Pb on Mo's site in 3R-MoS2 in R3m was studied in r2SCAN+rVV10, where its Bader charge of the Pb atom (defect charge -1) equals 1.15 e and its Bader charge of the Pb atom (defect charge -2) equals 1.16 e.